Simulation summary

We ran GFN1-xTB (tight binding) on Si3CGe2 [P3m1, No. 156] and found that its average volume per atom is 18.9 A^3/atom.